At the r2SCAN+rVV10 level, S$_{3}$SeTe$_{4}$W$_{4}$ (#6) shows a mean bond length at the S site for 3-fold coordination of 2.431 angstrom and a mean bond length at the Se site for 3-fold coordination of 2.549 angstrom.

According to r2SCAN+D3(BJ), MoOS$_{7}$W$_{3}$ (#6) has a mean bond length at the S site for 3-fold coordination of 2.397 angstrom and a mean bond length at the O site for 3-fold coordination of 2.089 angstrom.

According to HSE06 hybrid DFT, Ga$_{4}$SSe$_{2}$Te$_{3}$ (#8) has a mean bond length at the S site for 3-fold coordination of 2.358 angstrom and a mean bond length at the Te site for 3-fold coordination of 2.658 angstrom.

At the r2SCAN meta-GGA level, Hf$_{2}$SSe$_{5}$Zr (#8) shows a mean bond length at the S site for 3-fold coordination of 2.555 angstrom and a mean bond length at the Se site for 3-fold coordination of 2.670 angstrom.

According to r2SCAN+D3(BJ), Pt$_{2}$SSe$_{2}$Te (#12) has a mean bond length at the S site for 3-fold coordination of 2.414 angstrom and a mean bond length at the Te site for 3-fold coordination of 2.672 angstrom.